First-principles data

[HSE06] C₄H₄BrCsN₂O₃ [P2₁/c, monoclinic], (100) slab, Br termination above CsO, from the bulk band edges: electron affinity (EA) = 2.17 eV